Computed values

- amorphous InGaZnO4 of low density (5.24 g/cm³), Zn atom (bonded to 4 O; 2.03 Å from the defect) at an O vacancy (charge +2; the missing O was bonded to 1 Ga and 2 Zn; nearest metals Zn at 1.9 Å, Zn at 2.0 Å, Ga at 2.2 Å, Zn at 3.3 Å and Ga at 3.5 Å): r2SCAN meta-GGA (remark: such values missed their lab check; a learned potential made the glass) C_Q(⁶⁷Zn) 26.9 MHz, EFG asymmetry parameter η 0.28
- amorphous oxide with a metal composition of In:Ga:Zn = 1:3:6, Zn atom (bonded to 4 O; 3.65 Å from the defect) at interstitial H (charge +1; as a hydroxyl; nearest metals Zn at 2.4 Å, Zn at 2.5 Å, Zn at 2.7 Å, Ga at 2.9 Å and In at 2.9 Å): r2SCAN meta-GGA (remark: such values missed their lab check; a learned potential made the glass) C_Q(⁶⁷Zn) 20.0 MHz, EFG asymmetry parameter η 0.21
- amorphous oxide with a metal composition of In:Ga:Zn = 3:1:2, Zn atom (bonded to 4 O; 3.45 Å from the defect) at interstitial H (charge -1; as a hydroxyl; nearest metals Zn at 2.2 Å, In at 2.5 Å, In at 2.7 Å, Ga at 3.3 Å and Ga at 3.3 Å): HSE06 on r²SCAN geometries (remark: such values missed their lab check; a learned potential made the glass; the structure isn't a minimum in HSE06; it may ionize in a larger cell; metals trap two of the electrons, and in HSE06 such forms are almost never as stable as charge +1; includes a lasting rearrangement of the glass; the sign means little, as η is near 1) C_Q(⁶⁷Zn) 23.7 MHz
- Ga-Zn-O in the amorphous phase (Ga:Zn at. ratio 1:5), Zn atom (bonded to 4 O; 3.72 Å from the defect) at an O vacancy holding two H (charge +2; as one H on metal and a hydroxyl; the missing O was bonded to 4 Zn; nearest metals Zn at 2.1 Å, Zn at 2.2 Å, Zn at 2.3 Å, Zn at 2.8 Å and Zn at 3.7 Å): HSE06 on r²SCAN geometries (remark: such values missed their lab check; a learned potential made the glass) C_Q(⁶⁷Zn) 21.0 MHz